Calculated properties

compound, space group, case, method, remark, result
uncovered (110) face of tantalum, -, "surface Ta atom (bonded to H and 10 Ta; level with the adsorbate-free surface's top heavy atom; one of 4 alike) beside reacted H2S (split into S (on Ta) and 2 × H (on Ta)), coverage 0.81 per nm²", r²SCAN on r²SCAN+rVV10 geometries, other products may be lower, Bader atomic charge q(Ta) in the electronic ground state 0.10 e; atoms-in-molecules (AIM) charge on Ta with the core vacancy present and its charge counted -0.60 e; range (max − min) of Ta 4f7/2 shifts over like atoms in the initial-state approximation 0.11 eV
amorphous oxide of In and Zn in the atomic ratio 1:3, -, "O atom (bonded to 4 Zn; 3.32 Å from the defect) at an O vacancy holding one H (charge -1; as H on metal; the missing O was bonded to 3 In and 1 Zn; nearest metals Zn at 1.8 Å, In at 1.9 Å, Zn at 2.0 Å, In at 2.8 Å and In at 3.7 Å)", r²SCAN, "such values missed their lab check; a learned potential made the glass; it may ionize in a larger cell; metals trap two of the electrons, and in HSE06 such forms are almost never as stable as charge +1; includes a lasting rearrangement of the glass", nuclear quadrupole coupling constant C_Q of ¹⁷O 1.85 MHz; quadrupolar asymmetry parameter ηQ 0.80
low-cristobalite SiO₂(101) (single-silanol coverage: 4.9 nm⁻²), -, "band of the Si-O stretch of OH bonded to Hf and Si (one mode per cell) at the reacting site before the step O-HfI3* + NH3 → O-HfI2(NH2)* + HI (earlier: HfI4 binds at O-H and loses I as HI), 1.6 nm² cell", rev-vdW-DF2, -, mean length of the bonds involved in the stretch 1.692 Å
elementary step CHNH* + * → CNH* + H* on Ni₂Al₃(101̄1) with Al termination, -, -, harmonic transition-state theory on rev-vdW-DF2, this method missed its lab check on barriers, "log10 of the forward rate constant in s⁻¹ at 200 °C -6.6; log10 of the forward rate constant in s⁻¹ at 300 °C -3.0; log10 of the forward rate constant in s⁻¹ at 400 °C -0.5; log10 of the site-normalized backward rate constant in s⁻¹ at unit coverages, 300 °C 2.9"
TiN, "Fm3̄m, No. 225", "close-packed A-type ledge, whose riser is a square microfacet, on the (111) face (nitrogen termination), unreconstructed, one layer high", RPBE on rescaled PBEsol geometries, "not checked against measurements; a single point with large forces left, so relaxing it would change the energy; the unreconstructed terrace may be unstable against steps; fitted to a few narrow terraces", step interaction parameter A (E_int/L = A/w² for step length L and terrace width w) 1766 meV Å
InGaZnO₄, "P2/m, No. 10", "Co_Ga center, Ga and Zn ordered in rows, charge -1, spin 3/2, about Cs symmetry, nucleus: Zn with 4 O at 1.94 to 2.01 Å, 3.31 Å from the atom with the most spin, mean of 2 alike", DD-PBE0 on HSE06 geometries, the isotropic part lacks core polarization, isotropic hyperfine coupling constant of ⁶⁷Zn 0.79 MHz; axial hyperfine parameter b(⁶⁷Zn) (where A∥ = a + 2b) 0.14 MHz
baddeleyite (ZrO₂), -, "N_O-Ta_Zr, charge -1, spin 1/2, on the O site with 4 Zr at a mean 2.21 Å, about C1 symmetry, nucleus: Zr with 6 O at 2.07 to 2.32 Å and 1 N at 2.19 Å, 3.26 Å from the atom with the most spin", DD-PBE0 on HSE06 geometries, not checked against measurements, e²qQ/h (⁹¹Zr) 28.7 MHz
"freestanding Hf₀.₅Zr₀.₅O₂ membrane with (100) faces and 6 cation layers, derived from the polar oIII polymorph (Pca2_1)", -, "polar axis c, Hf and Zr in alternate planes, with 1 × (3 O replaced by 2 N) on each face per 26 Å² cell", r²SCAN+rVV10, not checked against measurements, "surface stress component parallel to the 5.04 Å lattice vector (positive = tensile) -2.78 N/m; surface stress ⊥ 5.04 Å cell edge (+ tensile, − compressive) -1.66 N/m; magnitude of the shear component of the surface stress along the 5.04 Å axis 4.73 N/m"
"H–O bond cleavage in adsorbed OH on Ir(100), leaving H* and O*", -, -, optB88-vdW//rev-vdW-DF2, not checked against measurements, "surface reaction energy ΔE, each adsorbate in its own cell 0.04 eV"
"hydroxylated monoclinic HfO2(-111), with 2.3 terminal OH and 2.3 bridging OH per nm²", -, "surface O atom (bonded to H and 3 Hf; donating an H bond to Cl; 1.1 Å below the adsorbate-free surface's top heavy atom) beside reacted SiMe2Cl2 (split into C2H6ClSi (on Hf and O) and Cl (on Hf)), coverage 0.76 per nm²", r²SCAN ΔSCF on r²SCAN+rVV10 geometries, "its lab check passed, but had no case like this; other products may be lower", "O 1s binding energy (referenced to the vacuum level of the adsorbate-free surface, calibrated to one measured line) 536.89 eV; O 1s BE shift from the substrate signal 1.69 eV; O 1s XPS shift due to initial-state effects, measured from the substrate's own peak 0.85 eV; final-state contribution to the O 1s core-level shift relative to the substrate peak 0.84 eV"
non-crystalline Ru₃₆Al₅₄O₁₀, -, melt-quenched, PBEsol, "its elements have begun to separate, so it may depend on the cell's size; a learned potential made the glass", DOS at EF 0.46 states/(eV atom)
ScAl, "Pm3̄m, No. 221", Mn_Sc center, PBEsol on r²SCAN geometries, not checked against measurements, "Mn impurity formation energy, referenced to bulk Mn and bulk Sc 1.24 eV"